{"compound": "a-Nb0.5Hf0.25La0.25O2.125", "method": "r2SCAN+rVV10", "remark": "a learned potential made the glass; this method failed its lab check; its conductivities tend to be low", "Allen-Feldman thermal conductivity at 100 K [W/(m·K)]": 0.375, "Allen-Feldman thermal conductivity at 150 K [W/(m·K)]": 0.507, "Allen-Feldman thermal conductivity at 200 K [W/(m·K)]": 0.603, "Allen-Feldman thermal conductivity at 250 K [W/(m·K)]": 0.673, "Allen-Feldman thermal conductivity at 400 K [W/(m·K)]": 0.788, "Allen-Feldman thermal conductivity at 500 K [W/(m·K)]": 0.824}
{"compound": "a-In0.72Ga0.12Sn0.09Zn0.07O1.51", "method": "r2SCAN+rVV10", "remark": "a learned potential made the glass; this method failed its lab check; its conductivities tend to be low", "Allen-Feldman thermal conductivity at 600 K [W/(m·K)]": 0.864}
{"compound": "amorphous As50Sn15Te35", "method": "r2SCAN+rVV10", "remark": "a learned potential made the glass; this method failed its lab check; its conductivities tend to be low", "Allen-Feldman thermal conductivity at 600 K [W/(m·K)]": 0.156}
{"compound": "a-SiH (atomic ratio Si:H = 90:10, mass density 2.199 g cm⁻³)", "method": "r2SCAN+rVV10", "remark": "a learned potential made the glass; this method failed its lab check; its conductivities tend to be low", "Allen-Feldman thermal conductivity at 100 K [W/(m·K)]": 0.400, "Allen-Feldman thermal conductivity at 150 K [W/(m·K)]": 0.520, "Allen-Feldman thermal conductivity at 200 K [W/(m·K)]": 0.588, "Allen-Feldman thermal conductivity at 250 K [W/(m·K)]": 0.628, "Allen-Feldman thermal conductivity at 400 K [W/(m·K)]": 0.681, "Allen-Feldman thermal conductivity at 500 K [W/(m·K)]": 0.695}